When one He atom in Al$_2$O$_3$ glass (at one cell's lowest site, centred 2.5 Å from the nearest atom of the undisturbed glass, closest contact He to O 2.53 Å, at rest) is calculated with r2SCAN+rVV10 (remark: a learned potential made the glass), the highest harmonic vibrational wavenumber of the guest in the rigid glass is 340 cm^-1, the 2nd highest harmonic frequency of the guest (host atoms fixed) is 270 cm^-1 and the 3rd highest harmonic frequency of the guest (host atoms fixed) is 220 cm^-1.
When a substitutional Li impurity at the Ga site (LiGa) in GaAs (charge -2, no free-carrier scattering, 1e20 defects/cm³) is calculated with r2SCAN + T-matrix and Boltzmann transport (remark: this method missed its lab check on dopants that give free carriers; the defect's scattering is probably a little low; the change in the bonds probably reaches beyond the atoms calculated), the κ$_L$ (300 K, defect IFC perturbation only) is 23.8 W/(m·K).
We ran transition-state theory with Eckart tunneling on r2SCAN-D4//ωB97X-D3(BJ) on the gas-phase abstraction MoF5 + CH3 → MoF4 + CH3F (remark: not checked against measurements) and found that its decadic logarithm of the reaction rate constant in cm³ per molecule per second at 100 °C in the high-pressure limit is -14.3, its decadic logarithm of the reaction rate constant in cm³ per molecule per second at 200 °C in the high-pressure limit is -13.9, its decadic logarithm of the reaction rate constant in cm³ per molecule per second at 300 °C in the high-pressure limit is -13.6 and its decadic logarithm of the reaction rate constant in cm³ per molecule per second at 400 °C in the high-pressure limit is -13.4.
We ran rev-vdW-DF2 on CH$_3$CH(CH$_3$)NCHCHNC(CH$_2$)CH$_3$ on Ni-terminated δ-Ni$_2$Si(100), indexed with b < a < c and found that its shortest C-Ni distance (adsorbate C, surface Ni) is 2.04 Å, its shortest N-Ni distance (adsorbate N, surface Ni) is 2.04 Å, its shortest N-Si distance (adsorbate N, surface Si) is 1.84 Å, its shortest H-Ni distance (adsorbate H, surface Ni) is 1.78 Å, its longest carbon-carbon bond length in the adsorbate is 1.53 Å and its largest C-N bond length inside the adsorbate is 1.50 Å.
When the Al–vacancy complex (AlZr–VO) in HfZrO$_4$ in Pc (polar orthorhombic phase, Hf and Zr in alternate (001) planes, charge +2, spin 1/2, on the O site with 2 Hf and 2 Zr at a mean 2.19 Å, about C1 symmetry, nucleus: Zr with 7 O at 2.04 to 2.29 Å, 3.69 Å from the atom with the most spin) is calculated with PBEsol on HSE06 geometries (remark: the isotropic part is numerically unsure by about 3 MHz; the isotropic part lacks core polarization), the isotropic ⁹¹Zr HFCC is 4.43 MHz.
When an O vacancy with 2 N in place of 2 O beside it near the interface of amorphous Al2O3 on amorphous InGaZnO4 (0.7 Å into the amorphous InGaZnO4 from interface 2) is calculated with DFT-HSE06 (remark: one site in one model; the glass itself may hold the carrier; the defect moves or rebonds away from this site; includes a wider rearrangement of the stack; an unsure charge correction; this method missed its lab check), the +4/+1 trap level above the valence band edge of amorphous InGaZnO$_4$ is 2.21 eV and the +4/0 trap level above the valence band edge of amorphous InGaZnO$_4$ is 2.15 eV.
We ran transition-state theory on optB88-vdW//r2SCAN+rVV10 on the reaction [C5H9O2]* + Ru(tmm)(CO)3 → [C5H9O2]Ru(tmm)(CO)2* + CO (Ru(tmm)(CO)3 = tricarbonyl(trimethylenemethane)ruthenium) at a full inhibitor layer of pivalic acid (bound by tBuCOOH → C5H9O2* + ½ H2; 3.9 per nm²), less one molecule per cell, on pristine TiN(100) (1.78 nm² cell, gas at 10 Pa) (remark: not checked against measurements; from a constrained structure, not a true saddle; with estimated vibrations) and found that its base-10 logarithm of the unimolecular rate constant from the adsorbed state in s⁻¹ at 250 °C is -43.6.
When AlN in P6$_3$mc (wurtzite structure, under a constant hydrostatic tension of 2 GPa, in tension along [2-1-10], other stresses relaxed, stress and strain counted from the hydrostatic state) is calculated with DFT-r2SCAN, the minimum eigenvalue of the acoustic tensor at 17.5% tensile strain is 18.9 GPa.